| Crystal | Case | Functional | Remark | EFS − E(site⁰) − E(H₂, gas) [eV] |
|---|---|---|---|---|
| interface-adjacent O vacancy for o-Hf₀.₅Zr₀.₅O₂(100) on a-Al₂O₃ | 5.9 Å into the orthorhombic Hf0.5Zr0.5O2 from interface 1, total charge 0, reaction: among the atoms of the O vacancy + H2, a step that breaks Zr-H and Hf-H and forms Hf-H | HISS | one path at one site in one model; not checked against measurements | -1.22 |